Simulation summary

Crystal, Symmetry, Case, Method, Remark, Result
MgZn3Se4, "P-43m, no. 215", -, r2SCAN+D4, without LO-TO splitting, top zone-centre optical mode 306 1/cm
MgZnSSe, "Pmm2, no. 25", +2% biaxial strain parallel to (001), MS0, -, calculated energy gap 2.7 eV
La6Sb3Se2S, "C2/m, no. 12", -, optB88-vdW, -, DOS within ~0.4 eV of EF 0.491 states/eV per atom
Na2LiRhCl6, "R3, no. 146", -, r2SCAN+D3(BJ), -, calculated smallest direct gap 2.312 eV
InGa2AlAs4, "Cm, no. 8", -, PBEsol, -, cell volume per atom 24 Å^3/atom
Cu2CdSnSeTe3, Cm, -1.5% uniaxial strain along [010], MACE-MPA-0 (machine-learned potential), -, energy difference ΔE with respect to the unstrained lattice 1.037 meV atom⁻¹; uniaxial stress (tension positive) -0.741 GPa
Mg4La5Y3, "I4/mmm, no. 139", -, PET-OMat-S (machine-learned potential), -, B0 30 GPa
Sr4Sb2O, "I4mm, no. 107", +1.2% biaxial strain parallel to (001), r²SCAN, -, energy difference ΔE with respect to the unstrained lattice 2.379 meV atom⁻¹; mean in-plane normal stress in the tension-positive convention 1.051 GPa